Simulation summary

Crystal & Space group & Case & Functional & Median optical transition energy [eV] \\
\hline
monoclinic AuAgO2 & No. 10 & (1,1) superlattice & TASK & 1.986 \\
rhombohedral chromium dioxide & No. 160 & - & r²SCAN+rVV10 & 2.681 \\
tetragonal potassium sodium niobate & No. 99 & (1,1) superlattice & HSE06 & 8.182 \\
BaCaMg4Sb4 & Cmmm & 1 + 1 superlattice & LDA & 2.635 \\